Calculated properties

With r2SCAN on r2SCAN+rVV10 geometries, we obtain for intact adsorbed SiH(NMe2)3 on pristine copper (111) substrate (coverage 1.14 per nm²) a surface work function in the presence of the adsorbate of 3.52 eV.